Computed values

When NbS4Sb [P-6m2] (ε_biax = -1% in the (0001) plane) is calculated with LDA, the atomic volume is 19.2 Å³ per atom.

When Al8CuNiTi2 [P4/mmm] is calculated with SevenNet-l3i5 (machine-learned potential), the atomic volume is 17.8 Å³ per atom.

We ran PBEsol on AgMg2Sn2 [I41/amd] and found that its atomic volume is 23.1 Å³ per atom.

We ran PET-OMAD-S+D3(BJ) (machine-learned potential) on MoS2Te2W [P3m1] (ε_biax = -3% in the (0001) plane) and found that its atomic volume is 18.6 Å³ per atom.

When AgIr2Ta [Fm-3m] is calculated with PET-OMat-S (machine-learned potential), the atomic volume is 16.0 Å³ per atom.

We ran PET-MAD-S 1.6 (machine-learned potential) on ordered TiSe0.5S0.5 [Imm2] and found that its atomic volume is 16.0 Å³ per atom.

We ran SevenNet-0 (machine-learned potential) on InAgO [F-43m] and found that its atomic volume is 16.4 Å³ per atom.

We ran PET-MAD-S 1.6 (machine-learned potential) on TlAlSe2 [I4/mcm] and found that its atomic volume is 26.5 Å³ per atom.